DFT results

HSEsol gives Mo2S3Se (P3m1) (-3% uniaxial strain along [1-100]) a calculated smallest direct gap of 2.049 eV.